Calculated properties

| Compound | Space group | Case | Theory | Remark | Volume [Å³ per atom] |
|---|---|---|---|---|---|
| ordered Zr0.5Ti0.5W2Mo3 | No. 12 | - | r2SCAN | - | 16.1 |
| F | R-3m | at 2 GPa | r2SCAN+D3(BJ) | doubtful: two programs disagree under rVV10 | 12.3 |
| HfTaNbC3 | No. 164 | - | r2SCAN | - | 11.6 |
| Pt4NbV3 | No. 139 | - | HSEsol | - | 14.1 |
| BaRh3B2 | No. 191 | +2% biaxial strain in the (0001) plane | HSE06 | - | 14.3 |
| Pd5ZnSe | P4/mmm | - | r2SCAN+D3(BJ)-ATM | - | 15.5 |
| ordered Ga0.6Al0.4P0.2Sb0.8 | No. 160 | - | LDA | - | 26.4 |
| InB4As2P3 | No. 160 | - | HSE06 | - | 14.8 |